Simulation summary

Ru2ZrSc in P4/mmm / HSE06 (remark: without LO-TO splitting) / highest optical phonon frequency at Γ: 313 1/cm
CdCa4Ba in P4/mmm / AM05 (remark: without LO-TO splitting) / highest optical phonon frequency at Γ: 176 1/cm
BaLiSeH in P4/nmm / LDA (remark: without LO-TO splitting) / highest optical phonon frequency at Γ: 644 1/cm
ZnGa2SiAs4 in I-42m, +1% biaxial strain in the (100) plane / HSE06 (remark: without LO-TO splitting) / highest optical phonon frequency at Γ: 388 1/cm
Al4AsSbBi2 in P2/m, under an applied pressure of 2 GPa / HSEsol (remark: without LO-TO splitting) / highest optical phonon frequency at Γ: 293 1/cm
AuKRbAs in P21/m, lattice fixed to that of RbKAgAs / r²SCAN (remark: without LO-TO splitting) / highest optical phonon frequency at Γ: 203 1/cm
alpha′-InAg3 in Pm-3m, strained +1.8% in shear between [110] and [001] / PET-MAD-S 1.6 (machine-learned potential) (remark: without LO-TO splitting) / highest optical phonon frequency at Γ: 146 1/cm
Ga2Au3Sr in P6/mmm / PET-OMAD-S (machine-learned potential) (remark: without LO-TO splitting) / highest optical phonon frequency at Γ: 189 1/cm
alpha-GeTe in R3m, uniaxial strain ∥ [1-100]: -0.5% / PBEsol (remark: without LO-TO splitting) / highest optical phonon frequency at Γ: 122 1/cm; vs lab value: unstrained GeTe (rhombohedral, R3m): highest zone-centre phonon = 122 cm⁻¹ (A1 mode, Raman)
trirutile-type Ta2MgO6, uniaxial strain ∥ [110]: +0.8% / r²SCAN (remark: without LO-TO splitting) / highest optical phonon frequency at Γ: 885 1/cm
InCd2LiS4 in I-42m / r²SCAN (remark: without LO-TO splitting) / highest optical phonon frequency at Γ: 351 1/cm
chalcopyrite CdSiP2, (001) plane strained biaxially by -1.5% / r²SCAN (remark: without LO-TO splitting) / highest optical phonon frequency at Γ: 486 1/cm